{"compound": "Na2LiBO3", "space_group": "C2, #5", "method": "r²SCAN", "theoretical E_gap [eV]": 4.4}
{"compound": "Sr2CeMnO6", "space_group": "P21/c", "method": "HSE06", "theoretical E_gap [eV]": 3.8}
{"compound": "RbAg2HfF8", "space_group": "C2/m", "method": "HSE06", "theoretical E_gap [eV]": 0.9}
{"compound": "Sr3Zn4Al4", "space_group": "I-43m, #217", "method": "r²SCAN", "theoretical E_gap [eV]": 0.0}
{"compound": "C11H20Cl2GeN2", "space_group": "Cc, #9", "method": "HSE06", "theoretical E_gap [eV]": 4.5}
{"compound": "PdSn(BO3)2", "space_group": "P-1, #2", "method": "HSE06", "theoretical E_gap [eV]": 3.1}
{"compound": "Ac2RuO6", "space_group": "P2_1/c, #14", "method": "HSE06", "theoretical E_gap [eV]": 1.2}
{"compound": "RbNaYCl5", "space_group": "C2/c, #15", "method": "HSE06", "theoretical E_gap [eV]": 6.3}